Simulation summary

compound	space group	system	method	remark	result
bond scission of adsorbed SiHCl that gives SiH* and Cl* on rhodium (211)	-	-	harmonic transition-state theory on optB88-vdW//rev-vdW-DF2	the same calculation in rev-vdW-DF2 missed its lab check on barriers; no saddle, as the path falls straight to the products	log₁₀ of the forward rate constant k$_{f}$ (s⁻¹) at 200 °C 13.0; log₁₀ of the forward rate constant k$_{f}$ (s⁻¹) at 300 °C 13.1; log₁₀ of the forward rate constant k$_{f}$ (s⁻¹) at 400 °C 13.1; log10 of the reverse rate constant in s⁻¹ at 300 °C, per site at unit coverages 1.8
monoclinic HfO$_{2}$	No. 14	interstitial ruthenium ($\mathrm{Ru_{i}}$), charge 0, atom: Hf with 7 O at 2.13 to 2.26 Å and 1 Ru at 2.46 Å, 2.5 Å from the defect	r2SCAN	-	Hf Bader charge q (ground state) 2.50 e; Δq$_{Bader}$(Hf) relative to the pristine bulk -0.15 e
Si$_{40}$C$_{44}$H$_{60}$ model of a-SiC:H at 42 at% H	-	reaction Si-Si + NH3 → Si-NH2 + H-Si of one molecule with one Si-Si bond, at one 2.33 Å bond picked as typical, with the attacked Si bonded to 1 H, 1 C and 2 Si, and the leaving Si to 3 C and 1 Si at angles of 99°, 103° and 114° to the bond, in the product	r²SCAN+rVV10	the glass is a bond-switching model; other bonds change too	distance between the attacked and leaving Si atoms 3.06 Å; distance from the molecule-derived N to the attacked Si site 1.73 Å; N–H distance (N from the molecule, H the transferred atom) 2.09 Å; distance between the leaving Si and the transferred H 1.47 Å
O vacancy with added H near the amorphous HfO$_{2}$/amorphous InGaZnO$_{4}$ interface	-	1.9 Å into the amorphous HfO2 from interface 1	HISS	one site in one model; includes a wider rearrangement of the stack; a lower structure may be missing; the passivant doesn't stay bonded at the defect; not checked against measurements	defect passivation energy, H$_{2}$ molecule reference, mid-gap Fermi level of amorphous InGaZnO$_{4}$ (negative = energy released) -3.30 eV
elementary step WOCl$_{3}$* + * → WOCl$_{2}$* + Cl* on tetragonal WSi$_{2}$(112) with Si termination	-	-	RPBE//rev-vdW-DF2	the surface itself rearranges	E$_{TS}$ − E$_{IS}$, with the adsorbed reactant as initial state 0.05 eV
the aqueous conversion of [Cu(C5H7O2)(OH)]⁻ (T-shaped, singlet, ligand bound by 2 carbonyl O) to [Cu(C5H7O2)(OH)]⁻ (linear, singlet, ligand bound by 1 C)	-	ligand, in any protonation state: acetylacetonate	ωB97M-V/SMD//B3LYP-D4 with no outer waters	not checked against measurements	standard free energy change ΔG° at 25 °C 0.7 kJ/mol
gaseous WO2I2⁺	-	doublet, cation of: diiododioxotungsten	ωB97X-D3(BJ)	-	net atomic charge of tungsten in the Hirshfeld scheme 0.76 e; Hirshfeld charge q(O) per atom -0.23 e; Hirshfeld charge q(I) per atom 0.35 e; Hirshfeld spin population on the W atom -0.06; integrated spin density on each O atom (Hirshfeld partitioning) 0.00; integrated spin density on each I atom (Hirshfeld partitioning) 0.53
monoclinic ZrO2	P21/c	Ni on Zr's site, in its lowest form at each charge	HSE06	not checked against measurements	relaxation volume at charge -1, Fermi level at the top of the valence band -2.7 Å3; relaxation volume ΔV$_{rel}$ of the -1 charge state, Fermi energy at the conduction band edge -2.2 Å3
gaseous PHMe2	-	-	PBE0-D3(BJ)	-	P-H bond length (central atom to ligand) 1.421 Å; P-C bond length (central atom to ligand) 1.844 Å; intrinsic atomic orbital partial charge on the central phosphorus 0.37 e; Bader charge of the central P atom 1.52 e
C(0001) (graphite)	-	one impact of a neutral 56 eV Ar atom, incident along the normal, on a line that passes 0.70 Å from C at the top and 0.72 Å from C at the top, slab at 0 K	r²SCAN molecular dynamics	the total energy wasn't well conserved; the whole top sheet rose, which only so small a cell allows; one trajectory, not a mean	final kinetic energy E$_{k}$ of the atoms left behind after a 702 fs simulation 23.55 eV; end-of-run PE gain (after 702 fs) 15.90 eV; total energy absorbed by the damping that represents the bulk at the final time of 702 fs 18.53 eV
N$_{2}$H$_{4}$* on NH-precovered Ru(0001), 9.8 NH nm⁻²	-	1.02 nm² cell	rev-vdW-DF2	this method missed its lab check on clean surfaces; the layer rearranges into a higher form than its reference, and a lower one may exist	adsorption energy, with more negative values meaning stronger binding -0.74 eV; adsorption energy difference from the bare surface (positive if weaker) 1.00 eV
HfCl$_{4}$ adsorbate on a GaN(10-10) slab whose top Ga each carry one F and whose top N each carry one H	-	coverage 1.01 per nm², reacted: HfFCl4 (with F from the surface, on F and Ga)	RPBE-D3//r²SCAN+rVV10	not checked against measurements; other products may be lower	adsorption energy of the reacted state relative to the gas-phase molecule (negative if exothermic) -1.30 eV
α-quartz SiO2	P3221	C on O's site next to interstitial H, net spin 0 μB at charge +1 and 1 μB at charge 0	HISS	such values missed their lab check	emission FWHM at 0 K for electron capture in charge state +1 0.68 eV; emission FWHM at 0 K for hole capture in charge state 0 0.66 eV
C on the Si site at the (110) twin boundary in MnP-type NiSi	-	1.47 solute atoms per nm²	PBEsol + Landauer transport	the same calculation in r2SCAN missed its lab check on pure metals' clean boundaries	change in specific resistance relative to the clean grain boundary 0.33 fΩ m²; resistance-area product 1.48 fΩ m²; mean electron reflectivity 47.7 %; conductance per area from the Landauer formula 0.3227 ×10¹⁵ S/m²
Zn and Si co-doped wurtzite GaN (16.7% and 16.7% of cation sites, respectively)	-	(0001) film at -2% biaxial strain, one quasi-random Ga32Zn8Si8N48 cell	r2SCAN	not checked against measurements	ε$_{11}$^S (static, ⊥ c) 9.42; static relative permittivity ε$_{r}$ along c at constant strain 10.79
reaction Al(CH3CH(CH2)CH3)2(Cp)* → Al(CH3CH(CH2)CH3)(Cp)* + CH3CH(CH2)CH3* on Al-terminated γ-TiAl(110)	-	-	harmonic transition-state theory on rev-vdW-DF2	this method missed its lab check on barriers; the saddle has no imaginary mode on a rigid slab	log₁₀ of the forward rate constant k$_{f}$ (s⁻¹) at 200 °C 12.2; log₁₀ of the forward rate constant k$_{f}$ (s⁻¹) at 300 °C 12.3; log₁₀ of the forward rate constant k$_{f}$ (s⁻¹) at 400 °C 12.3; log10 of the reverse rate constant in s⁻¹ at 300 °C, per site at unit coverages 5.8; log₁₀ of the surface reaction probability per collision from the gas phase at 300 °C -0.3
β-ZrF$_{4}$(100) with one added ZrF$_{4}$ unit	-	reaction Zr* + 4 F* + HCl(g) → ZrF3Cl(g) + HF(g) at the added Zr atom (originally bonded to 6 F), 1.54 nm² cell	ωB97M-V//r²SCAN+rVV10	r2SCAN+rVV10 missed its lab check on which materials etch	overall reaction energy per atom removed 2.26 eV
SiH$_{2}$CH$_{2}$CHCH$_{2}$(ads) → SiHCH$_{2}$CHCH$_{2}$(ads) + H(ads) on CoSi(100) with mixed Co/Si termination	-	-	RPBE//rev-vdW-DF2	not checked against measurements	reaction energy with each species adsorbed separately 0.24 eV
H-terminated Ge(111) (one H per surface Ge atom)	-	etch step (*Ge)2GeF2 + HF(g) → (*Ge)GeF3 + *GeH (HF breaking the Ge-Ge back bond; once the site has reacted with 1 HF), 1.25 nm² cell	r²SCAN+rVV10	its k-points omit Γ, so the gap may be too wide	vacuum-referenced highest occupied eigenvalue of the slab prior to the step -5.20 eV; vacuum-referenced lowest unoccupied eigenvalue of the slab prior to the step -3.65 eV
oxygen vacancy in low-density amorphous InGaZnO$_{4}$ (5.24 g/cm³)	-	168-atom sample no. 4	HISS	a learned potential made the glass; not checked against measurements	energy of the conduction band minimum relative to the (+2/0) transition level, between each charge state's most favourable site 0.05 eV
Mg-doped wurtzite ZnO with Mg on 33.3% of cation sites	-	(0001) film at -1% biaxial strain, one quasi-random Zn32Mg16O48 cell	PBEsol	not checked against measurements	electromechanical coupling coefficient k_t² 8.4 %
the Σ53 (720)[001] symmetric tilt grain boundary in fcc Ir	-	-	r2SCAN	not checked against measurements	separation work 4.62 J/m²
rutile TiO$_{2}$ with 3 Ti replaced by Si in a supercell of 8 formula units	-	one quasi-random cell, stress-free, space group P-1, the ideal rutile cell's axes a ≤ b	PBEsol on r²SCAN+rVV10 geometries	this method missed its lab check; functionals give different space groups	ε$_{∞}$ along a 5.66; relative permittivity at optical frequencies for E ∥ b 5.62; optical permittivity ε$_{∞}$ along c 6.64
polar o-Hf$_{0.5}$Zr$_{0.5}$O$_{2}$ co-doped with cation-site Ta (6.25%) and anion-site N (3.12%)	-	stress-free, one quasi-random Hf15Zr15Ta2O62N2 cell	PBEsol	not checked against measurements	a-axis lattice constant 5.237 Å; b-axis lattice constant 5.025 Å; c 5.053 Å
a shorted capacitor of tetragonal (P4mm) BaTiO3 (001) between V(001) electrodes	-	17 cation planes thick, ending in TiO2, bcc V strained to fit the film, abrupt single-domain model	spin-polarized r²SCAN+rVV10 on geometries relaxed without spin	the same calculation in r2SCAN+rVV10 missed its lab check; the electrode is strained by up to 5.9%; carriers spilled into the film in r2SCAN+rVV10, so barriers and fields reflect a pinned band edge, not the interface; includes any change in the interface's bonding	ΔΦ$_{B}$ for electrons (P away from electrode − P toward electrode) 0.22 eV
NH$_{2}$/H-terminated AlN(10-10) (one NH$_{2}$ on each surface Al, one H on each surface N)	-	band of the symmetric N-H stretch of NH2 bonded to Al and Hf (one mode per cell) at the reacting site after the step N-H* + HfCl4 → N-HfCl3* + HCl, 0.9 nm² cell	PBEsol	not checked against measurements; the product may have lower forms; rough, from few k-points	in-plane infrared intensity I$_{x}$ + I$_{y}$ per cell 3.6 km/mol
cleavage of the Si–Cl bond in the Si(SiH$_{3}$)$_{3}$–Cl cluster model of halogen-etched silicon by HF$_{2}$⁻ in aqueous solution	-	3 further explicit waters, etchant at 1 mol/L, direct path with no adduct	B3LYP-D4/C-PCM	this method missed its lab check; rough, as its top isn't a saddle	free energy rise between the two structures that determine the ωB97M-V barrier (25 °C) 52.4 kJ/mol
polar orthorhombic (Pca21) ZrO2 with Mg on 3.12% of the cation sites and compensating vacancies on 1.56% of the O sites	-	(111) film at +3% biaxial strain, one quasi-random Zr31MgO63 cell, uniform polarization reversal with the polar and spacer layers swapping roles	PBEsol	the same calculation in r2SCAN+rVV10 missed its lab check; the polar phase is strongly distorted; real films switch at far lower fields	ideal coercive field from the steepest point of the switching energy profile, forward 8.0 MV/cm; homogeneous-switching coercive field from the path's steepest slope, backward 4.3 MV/cm
a Ga dangling bond (backed by three N) near the interface of Si3N4 on the polar faces of Al0.25Ga0.75N	-	0.6 Å into the Al0.25Ga0.75N from interface 1, the metal face, (0001), of Al0.25Ga0.75N against Si3N4, total charge 0, reaction: Ga• + H2O → Ga-OH + H	HSE06 + transition-state theory with a kT/h prefactor	one path at one site in one model; the bonds that change differ from those named; a higher saddle may be missing; the products have a lower arrangement; not checked against measurements	log10 of the ZPE-corrected reverse rate constant in s⁻¹ at 125 °C 3.5; log10 of the ZPE-corrected reverse rate constant in s⁻¹ at 400 °C 7.5
F on O's site in amorphous In-Zn oxide (In:Zn = 1:1)	-	at an O site originally bonded to Zn at 1.97 Å, In at 2.17 Å, In at 2.17 Å, In at 2.22 Å	DD-PBE0	a learned potential made the glass; not checked against measurements; one site in one model	incorporation energy of ½F$_{2}$ into the O vacancy (initial charge 0, final charge +1, Fermi energy at the CBM, negative if exothermic) -4.75 eV; incorporation energy of ½F$_{2}$ into the O vacancy (initial charge +2, final charge +1, Fermi energy at the CBM, negative if exothermic) -4.69 eV
bare Si(001)-2×1 surface with one As atom buried just below the reaction site	-	reaction SiH3CH3(g) → SiH2CH3* + H* (dissociative adsorption) at the two atoms of one dimer (bare Si and bare Si), 2.36 nm² cell	rev-vdW-DF2//r²SCAN+rVV10	not checked against measurements	energy of the product relative to the separated reactants -1.98 eV
Nb$_{5}$B$_{6}$	No. 65	r2SCAN structure, axes a < c < b	r2SCAN	-	resistivity–mean free path product for transport along a, constant-λ approximation 11.6 ×10⁻¹⁶ Ω m²; ρ₀λ product along b (constant mean free path approximation) 12.5 ×10⁻¹⁶ Ω m²; ρ₀λ product along c (constant mean free path approximation) 13.9 ×10⁻¹⁶ Ω m²; ρλ product (constant mean free path, from the direction-averaged conductivity) 12.6 ×10⁻¹⁶ Ω m²